DFT results

Ag2Rh4Sc2B (space group I4/mmm, #139) by DFT (PBEsol) → incompressibility 179 GPa
ZrHf3N4 (space group C2/c, #15) by r2SCAN meta-GGA → formation energy from the elements -2.00 eV/atom
NiIrY2 (space group Fm-3m, #225) by DFT (PBEsol) → formation energy from the elements -0.59 eV/atom
CuMg5O6 (space group C2/m, #12), Ag at the Cu position, 1 out of 4 by DFT (PBEsol) → computed widest DOS gap near the Fermi level E_F 2.112 eV, computed gap between the highest occupied and lowest unoccupied levels 0.255 eV
Fe4TaHf (space group F-43m, #216), neutral Ta antisite on the Fe site, 24-atom simulation cell by mBEEF → N(E) within ~0.4 eV of E_F 0.769 states/eV per atom, spin polarisation of the electronic states near the Fermi level -10.71 %, net spin magnetic moment per cell 25.93 μB, maximum local spin moment 2.250 μB
Al2GaIn4As7 (space group R3m, #160), neutral As antisite on the In site (site 2 of 4), vs. pure elements, 42 atoms/cell by r2SCAN meta-GGA → energy of formation 2.01 eV
Pt3TeSe5 (space group R3, #146), 2D sheet, 2-layer by r2SCAN+rVV10 (remark: doubtful) → VBM depth below vacuum 5.36 eV
HfGe2BiO8, (100) film, about 10 Å thick, with Se for the outermost O by mBEEF (remark: doubtful) → N(E) within ~0.2 eV of E_F 0.131 states/eV per atom
Ca4Sn3GeN8 (space group R-3m), neutral N vacancy (next to 3 Ca and 3 Sn), 32-atom cell by HSE06 hybrid DFT (remark: doubtful: the moment doesn't fit the electron count, so bands are partly filled on this k-mesh) → computed widest DOS gap near the Fermi level E_F 0.855 eV, computed gap between the highest occupied and lowest unoccupied levels 0.000 eV, net spin magnetic moment per cell 0.500 μB, maximum local spin moment 0.059 μB
SnAgBaNaSe4 (space group I-4, #82), (100)-oriented surface, 11.1 Å slab by optB88-vdW (remark: doubtful: it includes the strain energy of another functional's geometry) → surface energy 0.38 J m⁻²
CaWO4 (space group C2/c), Hf substituting for Ca, 1 in 4 by DFT (PBEsol) (remark: doubtful: it relaxed to a cell whose proportions differ from the given one's by over 8%) → net spin magnetic moment per cell 0.889 μB, maximum local spin moment 0.390 μB
ZrVAt6 (space group P-31m), neutral Zr interstitial, 24-atom cell by r2SCAN+D3(BJ) → net spin magnetic moment per cell 9.001 μB, maximum local spin moment 2.560 μB
AlPtHf (space group P-62c, #190), Ni at the Pt position (9-fold site), 1 out of 12 by PET-OMat-S (machine-learned potential) → substitution energy E_sub 1.25 eV
Ni5Ir4 (space group I4/mmm, #139), (100)-oriented surface, 7.8 Å slab by DFT (PBEsol) → N(E) within ~0.2 eV of E_F 1.755 states/eV per atom, spin polarisation of the electronic states near the Fermi level -20.98 %, maximum local spin moment 0.602 μB
Nb2TaMo2W4 (space group C2/m) by HSE06 hybrid DFT → computed electronic band gap 0.00 eV
CuAuCa2P2 (space group P-6m2, #187), neutral Au antisite on the Ca site, vs. pure elements, 24 atoms/cell by DFT (PBEsol) → energy of formation 3.30 eV